Simulation summary

Q: What does rVV10 give for substitutional zinc on the selenium site (site 2 of 2) in γ-indium(II) selenide in #160 (1 in 14) (remark: doubtful)?
A: The substitution energy is 2.30 eV.

Q: What does r2SCAN+rVV10+SOC give for VW₂ in #139?
A: The volume is 14.8 Å³ per atom.

Q: What does PET-MAD-S 1.6+D3(BJ) (machine-learned potential) give for Fr₂ScAgCl₆ in #225?
A: The volume is 28.4 Å³ per atom.

Q: What does MACE-MPA-0+D3(BJ) (machine-learned potential) give for As substituting for N (site 2 of 3) in In4N3P in Pm (1 in 12)?
A: The substitution energy is 0.44 eV.

Q: What does SCAN+rVV10 give for marcasite-type nickel diselenide in #58?
A: The density of states within about 0.2 eV of the Fermi level is 0.585 states/eV per atom.

Task: estimate the LDA result for a neutral missing tin atom in La₃PdSn₃Ge₂ in #157 (27-atom cell, from the pure elements) (remark: doubtful: it includes the strain energy of another functional's geometry).
Answer: formation energy 1.39 eV

Task: estimate the LDA result for LaNiCu₂(112̄0) in #160 (4.1 Å film).
Answer: work function 3.79 eV

Q: What does HSE06 give for TaNi₆Cu₅(0 0 1) in #10 (6.1 Å film)?
A: The calculated band gap is 0.00 eV.